Calculations on Ce2CO (I41/amd) with time-dependent r2SCAN yield an energy loss at the strongest EEL peak by time-dependent density functional theory of 32.2 eV.
With PBEsol, with HSE06's band energies, we obtain for strontium titanium nitride (SrTiN2) (P4/nmm) an acoustic-mode share of the resistance to electron transport, to the nearest 5 percent of 5 %, an electron momentum scattering time of 32 fs, a μn from full matrix elements, maximum over axes of 280 cm² V⁻¹ s⁻¹, a thermopower magnitude at an electron density of 10¹⁸ cm⁻³ from the same model of 410 uV/K, a m*_DOS (electrons, HSE06 bands) of 0.99 m₀ and an electron mobility perpendicular to the c axis in a tetragonal, trigonal or hexagonal crystal of 280 cm² V⁻¹ s⁻¹.
Calculations on yttrium zirconium nitride (Y2ZrN3) (P-3m1) with r²SCAN yield a lowest principal plasma energy of 3.57 eV, a ratio of the second-largest to the largest principal plasma energy of 1, a fraction of incident solar radiation absorbed by a flat surface of 46 %, a luminous transmittance in daylight (10 nm film) of 91 %, a −ε1/ε2 at 633 nm of 0.46 and an optical reflectivity at a wavelength of 633 nm of 27 %.
Calculations on Ti2NiBe3 (R-3m) with r²SCAN yield a total magnetic moment per atom of 0.34 μB/atom.
With r²SCAN, we obtain for Ba1 O4 (C2/c) (remark: the magnetic order is undecided) a largest site-resolved magnetic moment of 0.42 μ_B, a spontaneous magnetization of 0.32 T and an energetic preference for ferromagnetism over the lowest-lying alternative ordering of 3 meV per magnetic atom.
With GW (G0W0@r2SCAN), we obtain for barium silver hafnium selenide (Ba2Ag2HfSe5) (C2/m) (start: r²SCAN) a computed energy band gap of 1.18 eV.
Calculations on a (110) slab of Pd-Au compound Pd4Au5 (I4/mmm) with r²SCAN yield a surface energy σ of 1.34 J m⁻².
With derived from AMSET without the carriers' screening of phonons (r2SCAN's bands fitted to HSE06's, with spin-orbit coupling), and from the phonons' Boltzmann equation (r2SCAN), we obtain for the Sr-Sn compound Sr2Sn (Pnma) a peak n-type ZT at 900 K with the lattice thermal conductivity scaled from 300 K of 1.441.